| compound | symmetry | case | method | remark | result |
|---|---|---|---|---|---|
| transition state of the gas-phase ligand exchange PtH(CH3)2Cp + AlH3 → PtH2(CH3)Cp + AlH2(CH3) | - | singlet pathway, elementary step 1 of 2 | ωB97X-D3(BJ) | - | magnitude of the imaginary vibrational frequency 343 cm⁻¹; length of the additional Pt-Al bond between the two reactants 2.78 Å; Mayer bond order (MBO) of the additional Pt–Al bond linking the reactants 0.24; sum of Hirshfeld atomic charges Σq over the fragment from reactant 1 0.25 e |
| WF₆ on the fluorinated (001) surface of monoclinic ZrO₂ carrying 7.5 bridging F atoms per nm² | - | adsorbed without dissociation, 0.93/nm² | r²SCAN+rVV10 | not checked against measurements | adsorption energy E_ads (negative = exothermic) -1.43 eV |
| rutile (TiO₂) | - | mercury incorporated on the titanium sublattice (Hg_Ti), net spin moment: 1 μB for charge -1, 0 μB for charge -2 | HISS | one charge is never the lowest (negative U); depends on the cell's size; this method missed its lab check | transition level ε(-/2-) measured from the VBM 1.14 eV; transition level ε(-/2-) measured down from the CBM 3.01 eV |
| Ni atom dissolved interstitially in amorphous Zn₂SiO₄ | - | q = -1, midgap Fermi level, mean over the most stable site in each supercell | HSE06 on r²SCAN geometries | not checked against measurements; a learned potential made the glass | incorporation energy relative to an isolated Ni atom -0.49 eV |
| hydroxylated β-Ga₂O₃(010) surface with 5.8 terminal and 5.8 bridging OH groups per nm² | - | C atom (in C5H7O2; bonded to 3 H and C; 1.5 Å above the adsorbate-free surface's top heavy atom) of reacted acetylacetone (enol) (split into C5H7O2 (on Ga) and H (on O)), adsorbed at an areal density of 0.73/nm² | r²SCAN ΔSCF on r²SCAN+rVV10 geometries | its lab check passed, but had no case like this; other products may be lower | binding energy Eb of the carbon 1s level with respect to the vacuum level of the surface without adsorbates (calibrated to one measured line) 289.91 eV |
| amorphous indium-zinc oxide (1:5 In:Zn) | - | O atom (bonded to 1 In and 3 Zn at 1.93 to 2.13 Å), pristine structure from quench run 5 | r2SCAN meta-GGA | such values missed their lab check; a learned potential made the glass | ¹⁷O quadrupolar coupling constant C_Q -0.79 MHz; η (EFG) 0.83 |
| CH3 adsorbed on Si-terminated NiSi2(111) precovered with 3.5 CH3 per nm² | - | A = 1.15 nm² | rev-vdW-DF2 | - | nearest-neighbour C_ads–Si_surf distance 1.90 Å; intra-adsorbate C–H bond length 1.10 Å |
| amorphous indium-gallium oxide (3:1 In:Ga) | - | O atom (bonded to 4 In; 3.49 Å from the defect) at an O vacancy holding one H (charge +1; as H on metal; the missing O was bonded to 3 In and 1 Ga; nearest metals In at 2.1 Å, In at 2.1 Å, Ga at 2.4 Å, In at 2.6 Å and In at 3.6 Å) | r2SCAN meta-GGA | such values missed their lab check; a learned potential made the glass | ¹⁷O quadrupolar coupling constant C_Q 1.23 MHz; η (EFG) 0.47 |
| Mo/o-Hf₀.₅Zr₀.₅O₂/Mo stack in short circuit ((001)-oriented Pca2_1 film, (110)-oriented metal) | - | 8 cation planes thick, ordered alloy, bcc Mo strained to fit the film, abrupt single-domain model, polarization counted from cubic fluorite, with Sr in place of all the outermost cations and 1 O removed for each outermost cation at its top interface, polarized toward the top interface, at the interface that the polarization points away from | r²SCAN+rVV10 | not checked against measurements; the film became distorted at an interface | surface density of contacts between the film's Zr and the electrode's Mo 12.6 per nm²; shortest contact distance between film Zr and electrode Mo atoms 2.97 Å; average Zr–Mo contact length (Zr in the film, Mo in the electrode) 3.39 Å |
| diamond (C) | - | substitutional zinc atom (Zn_C), net spin moment: 1 μB for charge -1, 0 μB for charge -2 | HISS | - | generalized coordinate change ΔQ, charge states -1/-2 0.59 amu^½ Å; largest atom displacement on changing charge state, -1/-2 0.06 Å |
| bilayer of MoSiGeN4 (N-Si-N-Mo-N-Ge-N from the bottom) on WSi2N4 with its upper layer shifted 5/12 of the cell's long diagonal from AbBcBbA AcCbCcA stacking | - | sites lettered from the bottom, anions in capitals, strained to a common lattice, AbBcBbA BaAcAaB is at 1/3 | r²SCAN+rVV10 | not checked against measurements | relative stacking energy, referenced to AbBcBbA BaAcAaB 15.60 meV per unit cell; perpendicular distance between facing atomic planes of neighbouring layers 2.964 Å; electrostatic potential step Δφ across the slab (vacuum above minus below) -577.4 mV |
| a-Si₃N₄ with 4.3 NH₂ sites/nm² and 4.3 NH sites/nm² | - | band of the symmetric N-H stretch of weakly hydrogen-bonded NH2 bonded to Si (one mode per cell) at the reacting site after the step N-H* + Hf(NMe2)4 → N-Hf(NMe2)3* + HNMe2, simulation cell of 1.2 nm² | GGA-PBEsol | not checked against measurements; one small patch, and a learned potential made the glass; the product may have lower forms | IR intensity per cell from the dynamic dipole normal to the surface 2.0 km/mol |
| gas-phase formation of Hf(CH₃)₄ and Al(CH₃)₂I from Hf(CH₃)₃I and Al(CH₃)₃ via ligand exchange | - | - | r²SCAN-D4//ωB97X-D3(BJ) | not checked against measurements | H(products) − H(reactants) at 298 K 38.2 kJ/mol |
| uncovered (111) face of rhodium | - | Cl atom (bonded to W, and to Rh of the surface; one of 2 alike) of intact adsorbed WCl6, adsorbed at an areal density of 1.01/nm² | PBEsol ΔSCF on r²SCAN+rVV10 geometries | its lab check passed, but had no case like this; at best metastable, as a reacted form is lower | Cl 2p3/2 binding energy (referenced to the Fermi level, calibrated to one measured line) 198.61 eV |
| adsorbed Si₂H₆ on the silicon-terminated (101̄2) surface of NbSi₂ already bearing 7.8 CH₃ per square nanometer | - | A = 1.53 nm² | rev-vdW-DF2 | the surface itself rearranges; an adsorbed state may be short-lived; it may split as it lands; may include a further rebuilding of the surface | longest intra-adsorbate Si-H bond length 1.50 Å; intramolecular Si–Si bond length of the adsorbed species 2.35 Å |
| fluorinated monoclinic HfO2(-111), with 18.3 F per nm² | - | surface Hf atom (bonded to 4 F and 4 O; 2.2 Å below the adsorbate-free surface's top heavy atom) beside intact adsorbed NH3, coverage 0.76 per nm² | PBEsol ΔSCF on r²SCAN+rVV10 geometries | its lab check passed, but had no case like this; the surface is metastable, as it has a lower form; its calibration, in a metal, may not carry over; a bond of the surface opens; less sure for a transition metal in a compound | binding energy Eb of the hafnium 4f7/2 level with respect to the vacuum level of the surface without adsorbates (calibrated to one measured line) 24.32 eV |
| Si on Hf's site near the interface of monoclinic HfO2(001) on amorphous SiO2 | - | m-HfO₂, 5.8 Å from interface 1, 7×O coordination | HSE06 hybrid DFT | one site in one model | net spin magnetic moment in charge state +2 0.00 Bohr magnetons; distance from the Si atom to its nearest bonded neighbor, O, in the +2 charge state 1.683 Å; net atomic charge on the Si atom from IAO population analysis, charge state +2 1.68 e |
| AbC BcA-stacked SnSSe/ZrSe₂ heterobilayer with SnSSe on top, ordered Se-Sn-S from the bottom | - | stacking sequence read from the bottom up, capital letters denote anions, lattice-matched by strain | optB86b-vdW | not checked against measurements | electrostatic potential step Δφ across the slab (vacuum above minus below) -415.4 mV; in-plane rigid-layer mode frequency 12.4 cm⁻¹; interlayer breathing mode of rigid layers 30.5 cm⁻¹ |
| MoP | P-6m2 | WC-type structure, in tension along [0001], other stresses relaxed | r2SCAN meta-GGA | past the first instability in r2SCAN | true tensile stress σ at ε = 17.5% 38.9 GPa; true tensile stress σ at ε = 20% 41.1 GPa; true tensile stress σ at ε = 22.5% 42.6 GPa; true tensile stress σ at ε = 25% 44.4 GPa; true tensile stress σ at ε = 27.5% 46.3 GPa; true tensile stress σ at ε = 30% 48.2 GPa |
| noncrystalline SiO₂ with a mixed termination of Me3SiO (2.1 per nm²) and OH (2.1 per nm²) | - | etch step (*O)3Si(OH) + HF(g) + NH3(g) → (*O)2SiF(OH) + *OH + NH3(g) (HF breaking the Si-O back bond, with NH3 as the proton's relay), reacting Si initially has O nearest neighbors at 1.60, 1.61, 1.62 and 1.65 Å and loses its bond to the one at 1.61 Å, 1.45 nm² cell | HSE06-D3(BJ)//r²SCAN+rVV10 with a ωB97M-V cluster correction | r2SCAN+rVV10 missed its lab check on barriers; a better way to the gas may need less; a lower path may exist; a proton is already shared or passed in the adsorbed state; one patch of a glass that a learned potential made; one site of one small amorphous model | largest forward energy span between any two states of the reaction profile, including desorption 2.09 eV |
| non-crystalline GeSe₂ | - | reaction Se-Se + HBr → Se-Br + H-Se of one molecule with one Se-Se bond, at one 2.41 Å bond picked for a low transition state, with the attacked Se bonded to 1 Ge and 1 Se, and the leaving Se to 1 Ge and 1 Se at an angle of 86° to the bond | PBE0-D3(BJ) on r²SCAN+rVV10 geometries | not checked against measurements; a learned potential made the glass | relative energy ΔE of the reactant complex (free gas + empty glass = 0) -0.40 eV |
| Co/Ir(111) (single Co adatom, 0.25 ML O) | - | - | GGA-PBEsol | the same calculation in r2SCAN+rVV10 missed its lab check on metal adatoms; the adatom is metastable, as it's lower once it enters or rearranges the surface; functionals disagree on its spin; the added element's arrangement is assumed | energy change on adsorbing an isolated atom on the surface (negative if bound) -4.638 eV |
| interstitial H near the Si₃N₄/Al₀.₂₅Ga₀.₇₅N interfaces on both polar faces | - | Si₃N₄ on N-face Al₀.₂₅Ga₀.₇₅N(0001̄), interface 2, 2.0 Å deep in the Al₀.₂₅Ga₀.₇₅N, 1 N neighbours for q = +1, 3 Al for q = -1 | HSE06 hybrid DFT | one site in one model; this method missed its lab check | a_iso (14N, atom with the most spin, q = 0) 14.8 MHz |
| ZnTe | - | hydrogen–hydrogen complex (Hᵢ–Hᵢ), charge 0, nearly D2d symmetry, local vibrational mode: the 2nd highest of 4, mainly a rattling of the whole H2 molecule, 2-fold degenerate | PBEsol at r²SCAN's lattice | - | harmonic vibrational frequency (64-site supercell, single k-point) 546 cm⁻¹ |